DFT results

Compound & Space group & Case & Functional & Remark & Result \\
\hline
GaAlSb2 & F-43m & - & PBE & - & hole conductivity effective mass (directional harmonic mean) 0.097 m_0 \\
KLaHf2O6 & Fm-3m & - & PBE & doubtful & hole conductivity effective mass (directional harmonic mean) 1.411 m_0 \\
PbGeSSe & Pm & - & LAK & - & hole conductivity effective mass (directional harmonic mean) 0.246 m_0 \\
Ga$_2$InN$_3$ & I$\bar{4}$m2 & uniaxial strain ε = -1% along [001] & LDA & - & hole conductivity effective mass (directional harmonic mean) 0.230 m_0 \\
Ti$_2$ZrPb$_3$O$_9$ & Cmmm & pressurized to 2 GPa & PBEsol & - & hole conductivity effective mass (directional harmonic mean) 0.450 m_0 \\
Li4ScNbN4 & P2/m & -1% uniaxial strain along [100] & PBE & - & hole conductivity effective mass (directional harmonic mean) 0.475 m_0 \\
PbGa2O4 & Cc & -1.5% biaxial strain in the (001) plane & GLLB-SC & - & hole conductivity effective mass (directional harmonic mean) 2.164 m_0 \\
GaAl5P2Sb4 & Cm & +3% uniaxial strain along [010] & PBEsol & - & hole conductivity effective mass (directional harmonic mean) 0.219 m_0; total energy per atom referenced to zero strain 6.174 meV/atom; σ (uniaxial, tension positive) 2.523 GPa \\
Ga$_6$PN$_5$ & P31m & - & r2SCAN & - & hole conductivity effective mass (directional harmonic mean) 0.435 m_0 \\
PbHfSr$_2$O$_6$ & P4/mmm & - & PBE & doubtful & hole conductivity effective mass (directional harmonic mean) 0.583 m_0 \\
Sn$_3$GeO$_8$ & Cmmm & uniaxial strain ε = +1% along [010] & PBE & - & hole conductivity effective mass (directional harmonic mean) 1.570 m_0 \\
AlBiO$_3$ & R3m & -1.5% equibiaxial strain in (0001) & PBEsol & - & hole conductivity effective mass (directional harmonic mean) 1.381 m_0; total energy per atom referenced to zero strain 6.338 meV/atom; average of the two in-plane principal stresses (tension taken as positive) -5.978 GPa \\